Calculated properties

Task: estimate the HSE06-D3(BJ)//r2SCAN+rVV10 result for the reaction GeH4(g) → GeH3* + H* (dissociative adsorption) at the two atoms of one dimer (bare Si and bare Si) on clean strained Si(001)-(2×1), ε∥ = +3.0% (2.51 nm² surface cell) (remark: not checked against measurements).
Answer: adsorption energy of the reactant before it reacts (negative values mean binding) -0.57 eV and energy of the product relative to the separated reactants -2.46 eV

Q: What does RPBE//r2SCAN+rVV10 give for the reaction O-H* + RuCpEt(CO)2 → O-Ru(C5H5)(CO)2* + C2H6 (first ligand exchange) on α-cristobalite SiO₂(101) terminated by 4.9 non-geminal single silanol groups per nm² (1.63 nm² surface cell) (remark: not checked against measurements)?
A: The adsorption energy of the reactant before it reacts (negative values mean binding) is 0.26 eV, the energy of reaction between isolated reactants and isolated products is -0.16 eV, the reaction energy ΔE, separated reactants → separated products, at the most favorable site found is -0.07 eV, the reaction energy from separated reactants to adsorbed products, before desorption is 0.12 eV and the energy required to desorb the gaseous product is -0.28 eV.